DFT (r2SCAN) run on Mo impurity at the (10-11) symmetric tilt boundary with [1-210] tilt axis in hexagonal close-packed Ru, substituting on the most compressed Ru site, one solute atom per 0.66 nm² (remark: this method missed its lab check) finished: dopant or impurity segregation energy, bulk Ru substitutional site as zero (negative if trapped) = 0.09 eV